DFT results

At the r²SCAN level, orthorhombic Al3P2As (Imm2) shows a calculated energy band gap of 1.80 eV.
At the MN15 level, γ-Ge3N4 (Fd-3m) shows a calculated energy band gap of 5.17 eV.
At the GGA-PBEsol level, monoclinic calcium magnesium selenide (Ca2MgSe3) (Cc) shows a calculated energy band gap of 2.86 eV.
According to GGA-PBEsol, cubic intermetallic ZrTa2 (Fd-3m) has a calculated energy band gap of 0.00 eV.
According to HSE06+D3(BJ), monoclinic BiSbSTe2 (Cm) (uniaxial [010] strain of -1%) has a calculated energy band gap of 0.83 eV.
At the mBJ level, orthorhombic ordered Ga0.75Al0.25Sb0.25As0.75 (Amm2) shows a calculated energy band gap of 0.72 eV.
At the GW (G0W0@r²SCAN) level, rhombohedral ordered Mg0.5Hg0.5S (R3m) shows a calculated energy band gap of 1.80 eV.
At the optB88-vdW level, rhombohedral sodium lithium rhodium chloride (Na2LiRhCl6) (R3) (uniaxial [0001] strain of +0.8%) shows a calculated energy band gap of 1.94 eV.
According to HSE06, RaSe (Fm-3m) (on the lattice of RaTe) has a calculated energy band gap of 2.64 eV.
According to v2-sregTM, trigonal In3NAs2 (P3m1) has a calculated energy band gap of 0.00 eV.
According to WC, Ga5BAs6 (Pmm2) has a calculated energy band gap of 0.54 eV.
According to SCAN0, monoclinic K3La3S3TeSe2 (Cm) has a calculated energy band gap of 3.82 eV.